First-principles data

We ran r²SCAN+D3(BJ)-ATM on the (11-20) face of Al1 C2 Ge1 Nb4 (P-6m2, No. 187) (7.9 Å film) and found that its workfunction is 3.8 eV.